First-principles data

HLE16 gives monoclinic KO4Sr2Tl3 (space group Cm) an electron effective mass of 0.72 m0.